First-principles data

compound; system; method; remark; result
amorphous In-Ga-Zn oxide (In:Ga:Zn = 2:2:1); "O atom (bonded to 1 In, 1 Ga and 1 Zn; 2.85 Å from the defect) at interstitial H (charge -1; as H on metal; nearest metals Ga at 1.7 Å, Zn at 1.7 Å, In at 3.0 Å, Ga at 3.0 Å and In at 3.2 Å)"; r²SCAN; "not checked against measurements; a learned potential made the glass; usually not the lowest form at this charge; includes a lasting rearrangement of the glass; without the cell's charged background, about 0.2 eV higher per unit of positive charge; with the core hole its sign may differ"; "initial-state ΔBE(O 1s) vs. the O mean in the defect-free film -0.42 eV; O 1s binding energy shift in the initial-state approximation, relative to the same atom without the defect -0.27 eV"
bare NiAl(110); "C atom (bonded to H, 2 C and Mg; one of 5 alike) of intact adsorbed MgCp2, coverage 1.08 per nm²"; PBEsol ΔSCF on r²SCAN+rVV10 geometries; "not checked against measurements; partly dissociated, with a bond stretched by over 18%"; core-level C 1s binding-energy shift (relative to C bonded to H, 2 C and Mg in gaseous MgCp2, after adding the adsorbate-free surface's work function) -0.99 eV
low quartz (SiO₂); Fe in an interstitial position, charge +2, spin 2, about C1 symmetry, nucleus: Si with 4 O at 1.58 to 1.67 Å, 2.85 Å from the atom with the most spin, mean of 2 alike; HSE; -; Voronoi atomic spin population ρ 0.001 electrons
(31-42) twin boundary in WC-type WC; -; r²SCAN + Landauer transport; this method missed its lab check on pure metals' clean boundaries; "RA product 6.68 fΩ m²; ⟨R⟩, average electron reflection probability 64.6 %; Landauer conductance per unit area 0.09672 ×10¹⁵ S/m²"
dissociative ionization of gaseous C₂F₅CH₂OH to C₂F₅⁺ + CH₂OH + 2e⁻ by electron impact; parent molecule: 2,2,3,3,3-pentafluoro-1-propanol; r²SCAN-D4//ωB97X-D3(BJ); -; minimum energy thermochemically required for the reaction at 0 K 12.87 eV
the gas-phase ligand exchange RuCl4 + SiH3N(CH3)2 → Ru(N(CH3)2)Cl3 + SiH3Cl; -; ωB97X-D3(BJ); a ground state's spin is unsure; "reacting Ru-Cl bond length in reactant 1 2.16 Å; Mayer bond order in reactant 1 of the Ru–Cl bond involved in the reaction 1.10; Hirshfeld atomic charge on ruthenium in reactant 1 0.51 e"
splitting of surface-bound AlH(CH₃)₂F into adsorbed Al(CH₃)₂F and one hydrogen adatom on the aluminum-terminated (100) face of RuAl precovered with 13.0 fluorine atoms per square nanometer; 1.07 nm² of surface per periodic cell; RPBE//rev-vdW-DF2; "the layer rearranges into a higher form than its reference, and a lower one may exist; an adsorbed state may be short-lived; the surface itself rearranges; no saddle, and the path may rise further; the top lies below the separated reactants or products"; energy at the proposed path's maximum minus that of the non-interacting adsorbed products -0.35 eV
substitutional Au on the S site in freestanding 2H-WS₂ monolayer; -; HSE; not checked against measurements; formation energy when neutral (from fcc Au and α-S) 3.80 eV
substitutional P on Si sites at the (103)[010] symmetric tilt grain boundary of C11b-MoSi₂; areal solute density 1/0.99 nm⁻²; RPBE; not checked against measurements; minimum segregation energy over all sites, relative to a substitutional site in bulk MoSi₂ (negative if bound) -0.03 eV
bare W(110); MoO2Cl2 adsorbed, 1.13 nm² cell; r²SCAN+rVV10; the adsorbed molecule has a nearly broken bond; "nearest-neighbour distance from the molecule's Mo to surface W 2.45 Å; nearest-neighbour distance from the molecule's O to surface W 1.96 Å; nearest-neighbour distance from the molecule's Cl to surface W 2.56 Å; maximum relative elongation of the molecule's Mo–Cl bonds on adsorption 20 %; net Bader charge of the adsorbed molecule -2.01 e"
amorphous phase of In-Ga-Zn-O with 1:3:2 cation stoichiometry; "Ga atom (bonded to 4 O; 1.73 Å from the defect) at an O vacancy (charge +2; the missing O was bonded to 3 Ga; nearest metals Ga at 1.7 Å, Ga at 1.9 Å, Zn at 3.1 Å, Zn at 3.3 Å and Ga at 3.4 Å)"; r²SCAN; "such values missed their lab check; a learned potential made the glass; includes a lasting rearrangement of the glass"; "C_Q(⁷¹Ga) 19.5 MHz; asymmetry η_Q of the quadrupole coupling tensor 0.69"
amorphous Ga2O3; "Ga atom (neighbours O at 1.89, 1.91, 2.05 and 2.13 Å; nearest metal Ga at 3.10 Å; 1.77 Å from the defect) with the most spin in its sphere at an O vacancy (charge +1; the missing O was bonded to 3 Ga; nearest metals Ga at 1.8 Å, Ga at 1.9 Å, Ga at 2.6 Å, Ga at 3.1 Å and Ga at 3.5 Å)"; r²SCAN; "a learned potential made the glass; this form is never the stable one in HSE06"; "N_s↑ − N_s↓ in the atom's PAW sphere 0.133 electrons; n_p↑ − n_p↓ within the atomic PAW sphere 0.090 electrons; net spin of d character in the atom's projector augmented-wave sphere 0.004 electrons"